At the optB88-vdW//r²SCAN+rVV10 level, the reaction OH* + BuSH → SBu* + H2O (BuSH = butanethiol) on OH/H-terminated Si(100)-(2×1) (one of each per dimer, all OH on the same side of the dimer row) (slab cell with a surface area of 1.18 nm²) (remark: not checked against measurements) shows a ΔE, separated reactants → adsorbed products of -0.71 eV, an energy of the separated products relative to the separated reactants of -0.19 eV, an annealed-surface reaction energy, separated reactants to separated products of -0.30 eV and a product desorption energy of 0.52 eV.
According to RPBE//rev-vdW-DF2, CHOH* → CH* + OH* on N/Ti-terminated TiN(100) (remark: not checked against measurements) has a reaction energy with each species adsorbed separately of -0.72 eV.
According to ωB97M-V//r²SCAN+rVV10, the reaction [C2H5O]* + Hf(NMe2)4 → NMe2* + [C2H5O]Hf(NMe2)3 (Hf(NMe2)4 = tetrakis(dimethylamido)hafnium) at a full inhibitor layer of ethanol (bound by EtOH + OH* → C2H5O* + H2O; 4.5 per nm²) on hydroxylated m-ZrO₂(1̄11) with 4.5 × 10¹⁴ bridging OH/cm² (slab cell with a surface area of 1.33 nm²) (remark: not checked against measurements; other bonds change too) has a ΔE, separated reactants → adsorbed products of -0.05 eV and an energy of the separated products relative to the separated reactants of 0.57 eV.
At the rev-vdW-DF2//r²SCAN+rVV10 level, the reaction [C2H3O2]* + MoO2Cl2 → Cl* + [C2H3O2]MoO2Cl* at a full inhibitor layer of acetic acid (bound by AcOH → C2H3O2* + ½ H2; 7.4 per nm²), less one molecule per cell, on W(110) (clean surface) (slab cell with a surface area of 1.48 nm²) (remark: not checked against measurements) shows a ΔE, separated reactants → adsorbed products of -0.06 eV.
At the optB88-vdW//rev-vdW-DF2 level, the reaction Ti(N(CH3)2)* → Ti(CH3NCH2)* + H* on Si-terminated C49-TiSi2(021) (axes a < c < b) (remark: this method puts whole depositions too far uphill) shows a reaction energy with each species adsorbed separately of 0.24 eV.
According to r²SCAN+rVV10//rev-vdW-DF2, the reaction AlH2(iPr-amd)* → AlH(iPr-amd)* + H* on Al/Ni-terminated NiAl(110) (iPr-amd: N,N'-diisopropylacetamidinate) (remark: this method puts whole depositions too far uphill) has a reaction energy with each species adsorbed separately of -0.21 eV.
At the optB88-vdW//r²SCAN+rVV10 level, the reaction Hf(NMe2)4 → HfC8H24N4(H)* (in which the surface's O-H bond parts, with what it took from the surface in brackets; Hf(NMe2)4 = tetrakis(dimethylamido)hafnium) at a full inhibitor layer of pyrrole (bound by pyrrole + OH* → C4H4N* + H2O; 3.3 per nm²) on a-HfO₂ with an OH site density of 6.7 sites/nm² (slab cell with a surface area of 1.19 nm²) (remark: not checked against measurements; one patch of a glass that a learned potential made) shows a ΔE, separated reactants → adsorbed products of -1.95 eV.
According to r²SCAN+rVV10//rev-vdW-DF2, MoOCl₂* dissociation to MoOCl* + Cl* at the (321) surface of molybdenum (remark: this method puts whole depositions too far uphill) has a reaction energy with each species adsorbed separately of -0.70 eV.
According to RPBE//rev-vdW-DF2, CH₃C(CH)NH₂* dissociation to CH₃C(C)NH₂* + H* at the (0001) surface of cobalt (remark: not checked against measurements) has a reaction energy with each species adsorbed separately of -0.05 eV.
According to RPBE//rev-vdW-DF2, the reaction Al(N(CH3)2)3* + Co(tmeda)Cl2* → Al(N(CH3)2)3Cl* + Co(tmeda)Cl* on Al/Co-terminated CoAl(110) (tmeda: tetramethylethylenediamine) (remark: this method puts whole depositions too far uphill; may include the slab's own magnetism) has a reaction energy with each species adsorbed separately of 0.09 eV.
At the optB88-vdW//rev-vdW-DF2 level, decomposition of surface-bound Ir(cyclo-C(CHCH₃)CHCHCHCH)(CO)₂ to adsorbed Ir(CO)₂ and adsorbed cyclo-C(CHCH₃)CHCHCHCH on iridium (111) (remark: this method puts whole depositions too far uphill) shows a reaction energy with each species adsorbed separately of -0.18 eV.
At the HSE06-D3(BJ)//r²SCAN+rVV10 level, the reaction AsH2* → AsH* + H* (decomposition of an adsorbed fragment; the group's H moves to a surface As atom that is three or more bonds from its site, and its As atom bonds to a surface Ga atom that is two bonds from its site) at a threefold atom at the trench's edge and the dimer atom that it bears (Ga-AsH2 and As-H) on otherwise clean GaAs(001)-β2(2×4) surface (lateral cell area of 2.55 nm²) (remark: not checked against measurements) shows a reaction energy ΔE of 0.52 eV.